Calculated properties

crystal	symmetry	case	method	remark	oxygen adsorption energy ΔE_ads per adatom (referenced to ½ O2, negative if favorable, without zero-point correction) [eV]
copper dialuminide	I4/mcm	suspended (100)-oriented film, 0.8 nm in thickness,, 8 atomic layers, both faces Al-terminated and cut 1.09 Å above the next Al layer, with 3.5 O atoms/nm² adsorbed in an ordered layer on the top face	PBEsol on rescaled r2SCAN geometries	not checked against measurements; partly reconstructed from the ideal cut	-4.16
elemental rhodium	Fm-3m	suspended (111)-oriented film, 3.08 nm in thickness,, 14 atomic layers, with 8 O atoms/nm² adsorbed in an ordered layer on the top face	r2SCAN	not checked against measurements; for the clean film: magnetic here, unlike the bulk, perhaps spuriously	-1.99